Simulation summary

| Crystal | Space group | Case | Theory | Electronic DOS in a window of about ±0.2 eV centered on the Fermi energy [states/eV per atom] |
|---|---|---|---|---|
| Nb3Se2Te4 | P3m1 | at 2 GPa | rVV10 | 1.056 |